First-principles data

[DFT-PBEsol] PdNiGeSi(0 1 0) slab [Pmc2_1], 5.9 Å thin film: workfunction = 4.33 eV
[DFT-PBE] WMo3N2(1 0 0) slab [Imm2], 8.4 Å thin film: workfunction = 4.01 eV